DFT results

Mg$_7$Si$_4$Zn [P-43m, no. 215]; r2SCAN meta-GGA; D$_{calc}$: 2.337 g cm⁻³; mean nearest-neighbour (NN) spacing: 2.703 Å; unit cell dimension a: 6.276 Å; average nearest-neighbor distance at the 8-coordinate Si site: 2.718 Å
AgCuMo$_6$ [Pm-3, no. 200]; r2SCAN meta-GGA; D$_{calc}$: 10.18 g cm⁻³; mean nearest-neighbour (NN) spacing: 2.487 Å; unit cell dimension a: 4.958 Å; average nearest-neighbor distance at the 12-coordinate Cu site: 2.752 Å
C$_4$CrTi$_4$ [I4/m, no. 87]; r2SCAN meta-GGA; D$_{calc}$: 4.889 g cm⁻³; mean nearest-neighbour (NN) spacing: 2.058 Å; unit cell dimension a: 6.770 Å; cell length c: 4.320 Å; average nearest-neighbor distance at the 4-coordinate Cr site: 2.123 Å
Fr2CuAgO4 [Amm2]; r2SCAN meta-GGA; D$_{calc}$: 5.814 g cm⁻³; mean nearest-neighbour (NN) spacing: 2.146 Å; unit cell dimension a: 5.729 Å; unit-cell parameter b: 5.464 Å; cell length c: 12.43 Å; average distance between Cu and its 4 nearest neighbours: 1.829 Å